compound	symmetry	system	functional	result
molybdenum disulphide	-	two-dimensional (2D) nanosheet, uniaxial strain of +1.5% parallel to the shortest primitive vector	GFN1-xTB (tight binding)	mean electron mass 0.52 electron masses
Ag3Pd3Sn2	P-6m2	-	MACE-MPA-0 (machine-learned potential)	lowest optical phonon at the zone centre (negative if imaginary) 32.38 cm⁻¹